[r2SCAN meta-GGA] AlAgMg2 (space group Pmmm): minimum Mg–Ag interatomic distance = 2.89 Å, minimum Mg–Al interatomic distance = 2.93 Å
[r2SCAN meta-GGA] Rh2Hf8O (space group C2/m): minimum Hf–O interatomic distance = 2.29 Å, minimum Hf–Rh interatomic distance = 2.62 Å